Task: estimate the r²SCAN result for Y2Ag2Sn3 (No. 63).
Answer: Y 4d partial density of states at the Fermi level per eV per Y atom 0.47, Ag 4d partial density of states at the Fermi level per eV per Ag atom 0.040, Sn 5s partial density of states at the Fermi level per eV per Sn atom 0.019 and Sn 5p partial density of states at the Fermi level per eV per Sn atom 0.21

Task: estimate the r²SCAN result for La2RuAg (P2/m).
Answer: La 5d orbital occupancy per atom 2.2, La 5d-band center vs. EF (occupied states) -2.08 eV, La 4f orbital occupancy per atom 0.2, La 4f-band center vs. EF (occupied states) -1.67 eV, Ru 4d orbital occupancy per atom 7.4 and Ru 4d-band center vs. EF (occupied states) -1.92 eV

Task: estimate the r2SCAN+rVV10 result for Cs4Pm3TmS8 (No. 166).
Answer: electron DOS effective mass 0.98 m₀, effective density of states at the conduction band edge at 300 K 2.4e+19 cm^-3, spacing of the two lowest CBs 0.01 eV, effective mass (holes) 0.97 m₀, valence band DOS mass 1.9 m₀ and Nv at 300 K 6.6e+19 cm^-3

Task: estimate the r²SCAN result for CuMnTiS4 (No. 74).
Answer: Cu 3d partial density of states at the Fermi level per eV per Cu atom 0.13, Mn 3d partial density of states at the Fermi level per eV per Mn atom 0.35, Ti 3d partial density of states at the Fermi level per eV per Ti atom 0.52 and S 3p partial density of states at the Fermi level per eV per S atom 0.19